Calculated properties

formula & symmetry & theory & average DOS within approximately ±0.4 eV of the Fermi level [states/eV per atom] & spin polarization near the Fermi level [%] & maximum site-projected spin moment [μ_B] & relative energy vs. F-43m ordering [meV/atom] \\
\hline
MnIrCoAl & P4$_2$22, No. 93 & r2SCAN meta-GGA & 0.638 & 19.07 & 3.592 & 25.76 \\